First-principles data

cubic barium metatitanate (space group Pm-3m, no. 221) by PBE => energy difference ΔE with respect to the P4mm phase 10.07 meV per atom
CaPbNb2O6 (space group Amm2) by SCAN (remark: doubtful: it includes the strain energy of another functional's geometry) => energy difference ΔE with respect to the P4mm phase -22.80 meV per atom